amorphous InGaZnO4 of low density (5.24 g/cm³), Zn atom (neighbours O at 1.85, 1.86 and 2.00 Å; nearest metal Ga at 2.72 Å; 4.1 Å from the defect) at an O vacancy (charge +1; the missing O was bonded to 1 In, 1 Ga and 1 Zn; nearest metals In at 1.8 Å, Zn at 2.1 Å, Ga at 2.8 Å, In at 3.0 Å and Ga at 3.3 Å)
functional: DFT-r2SCAN
remark: not checked against measurements; a learned potential made the glass; the isotropic part lacks core polarization; this form is never the stable one in HSE06
isotropic HFCC of ⁶⁷Zn: 23.9 MHz
smallest-magnitude ⁶⁷Zn A-tensor principal component: 23.4 MHz
intermediate-magnitude ⁶⁷Zn A-tensor principal component: 23.5 MHz
principal ⁶⁷Zn HFCC (largest in magnitude): 24.9 MHz